AlMgZn [P-62m, No. 189] / PBEsol / bulk modulus B0 66 GPa
ordered CsCuCdSe0.5S1.5 [Cm, No. 8] / LDA / atomic volume 26 Å³ per atom